Computed values

Pb3GeTe4 (Pm-3m) by r²SCAN+rVV10 -> G 30 GPa, Young's modulus (Y) 74 GPa
Zr₂Ni₂As₃ (C2/m) by r²SCAN -> G 59 GPa, Young's modulus (Y) 155 GPa
LiPd₆As (I4/mmm) by r²SCAN -> G 48 GPa, Young's modulus (Y) 132 GPa
MnGa₃₁Sb₂₄As₈ (Cm) by r²SCAN+rVV10 -> G 32 GPa, Young's modulus (Y) 82 GPa
CaBi6V4O20 (P-1) by r²SCAN+U -> G 31 GPa, Young's modulus (Y) 78 GPa
HfGeTe4 (Cmc21) by r²SCAN+rVV10 -> G 21 GPa, Young's modulus (Y) 50 GPa
MgAg5 (P-62m) by r²SCAN -> G 29 GPa, Young's modulus (Y) 79 GPa
LiSnTe₂ (R-3m) by r²SCAN+rVV10 -> G 24 GPa, Young's modulus (Y) 59 GPa
Ta2Ni7 (C2/m) by r²SCAN -> G 97 GPa, Young's modulus (Y) 257 GPa
In₄GeAs₂S (I-4) by r²SCAN+rVV10 -> G 26 GPa, Young's modulus (Y) 68 GPa
KBaPSe₄ (Pnma) by r²SCAN+rVV10 -> G 9 GPa, Young's modulus (Y) 23 GPa
La₁₈Mn₈GeSb₃₆ (C2) by r²SCAN -> G 31 GPa, Young's modulus (Y) 79 GPa
YAlSe₃ (P2₁/c) by r²SCAN -> G 20 GPa, Young's modulus (Y) 52 GPa
Nb3Al2N (P4132) by r²SCAN -> G 123 GPa, Young's modulus (Y) 309 GPa
HgGe₁₅Si₁₆S₄₈ (P1) by r²SCAN+D4 -> G 12 GPa, Young's modulus (Y) 30 GPa
C4H4I2 (P-1) by r²SCAN+rVV10 -> G 5 GPa, Young's modulus (Y) 13 GPa
Mn2NiPtSb2 (R3m) by r²SCAN -> G 43 GPa, Young's modulus (Y) 115 GPa
NbW (Cmmm) by r²SCAN+rVV10 -> G 80 GPa, Young's modulus (Y) 217 GPa
tetragonal zirconia by r²SCAN -> G 71 GPa, Young's modulus (Y) 188 GPa [experimental value: Young's modulus 205 GPa (298 K, partially stabilised with 3 mol% Y2O3); ZrO2 (monoclinic, P21/c): shear modulus 96.3 GPa (polycrystal, 298 K)]
MgSb2 (Immm) by r²SCAN+rVV10 -> G 27 GPa, Young's modulus (Y) 71 GPa
Mg₆NiO₈ (Cmmm) by r²SCAN -> G 111 GPa, Young's modulus (Y) 268 GPa
Hf₄ZnN₂ (R-3m) by r²SCAN -> G 106 GPa, Young's modulus (Y) 263 GPa
lutetium(III) telluride (Fddd) by r²SCAN -> G 25 GPa, Young's modulus (Y) 62 GPa
Th₂N₂Te (I4/mmm) by r²SCAN+rVV10 -> G 45 GPa, Young's modulus (Y) 115 GPa